Calculated properties

Al1 Ge1 Sc1 in #12 / GGA-PBEsol / ΔEf: -0.58 eV per atom
HfTiNi2 in P21/m, (100) surface, 9.5 Å film / r²SCAN / γ_surf: 1.82 J m-2
SrBiBS4 in C2/m, (110) surface, 11.2 Å film / r²SCAN / mean NN distance: 2.179 Å / slab thickness between the outermost nuclei: 10.23 Å / minimum nearest-neighbour distance: 1.754 Å
Ge3 Hf3 N8 in #5, germanium-site silicon (site 1 of 2), site fraction 1/6 / GGA-PBEsol (remark: doubtful: the cell isn't fully relaxed) / calculated largest eigenvalue gap in the neighborhood of the Fermi level: 1.726 eV / calculated energy gap between occupied and unoccupied states: 1.726 eV
Cu1 Ni3 Sn3 in #8 / r²SCAN / unit-cell parameter a: 12.10 Å / lattice constant b: 4.075 Å / length of lattice vector c: 4.934 Å / volumetric mass density: 8.668 g/cm^3 / mean NN distance: 2.476 Å / lattice angle β of the conventional cell: 110.2 °
Ga4 O8 Si1 in #12, (001) facet, 15.1-Å-thick slab / r2SCAN+D4 / E_vac − E_CBM: 5.10 eV
Ta2CrWN2 in P4mm / HSE / average volume per atom: 11.6 Å^3/atom
Ag4 La1 Sn1 in #216, neutral tin on the silver site, 24-atom supercell / r²SCAN / DOS near EF (about ±0.4 eV): 0.468 states/eV per atom